First-principles data

GaNSn3 [Cmcm] by DFT (PBEsol) → D_calc 7.210 g/cm³, mean nearest-neighbor separation 2.525 Å, a-axis lattice constant 3.244 Å, cell length b 12.56 Å, c 9.948 Å, average distance from the Sn site to its 2 nearest neighbors 2.409 Å